Task: estimate the r2SCAN result for In$_3$Al$_3$P$_3$SbAs$_2$ in Pm.
Answer: bulk modulus 67 GPa

Q: What does MACE-MPA-0 (machine-learned potential) give for indium aluminum carbide (InAl$_3$C$_3$) in P-6m2?
A: The bulk modulus is 138 GPa.

Q: What does PBEsol give for Mo3InTe3 in P63/m?
A: The bulk modulus is 43 GPa.

Q: What does PBEsol give for intermetallic AgCuIn$_4$ in I422?
A: The bulk modulus is 74 GPa.